Formula & Space group & System & Theory & Remark & Spacing of the B-B neighbours stretched most by the load at 27.5% strain in tension [angstrom] & Spacing of the B-B neighbours stretched most by the load at 30% strain in tension [angstrom] & Spacing of the B-B neighbours stretched most by the load at 32.5% strain in tension [angstrom] \\
\hline
ZrB$_2$ & No. 191 & AlB$_2$-type crystal, [2$\bar{1}$$\bar{1}$0] tensile test, cell otherwise free to relax & r2SCAN & past the first instability in r2SCAN & 2.256 & 2.291 & 2.326 \\